[DFT-PBEsol] AlN3Sc2 in R3, using the In2AlN3 cell parameters: mh* (harmonic average over directions) = 2.851 m_0